1. Cl$_3$I$_3$In$_2$KY (P1): PBEsol volume 36.5 Å³/atom
2. AlC$_2$Nb$_5$ (P$\bar{6}$m2): r²SCAN density 7.155 g/cm³, mean distance to the nearest neighbour 2.376 Å, lattice constant a 3.084 Å, lattice constant c 14.53 Å, mean distance from the Nb site to its first shell of neighbours 2.629 Å
3. AgCl$_6$Ta (R$\bar{3}$), at 1.5 GPa: r²SCAN volume 23.6 Å³/atom
4. Al2S3 (I41md): r²SCAN (remark: without LO-TO splitting) highest zone-center phonon frequency 542 cm-1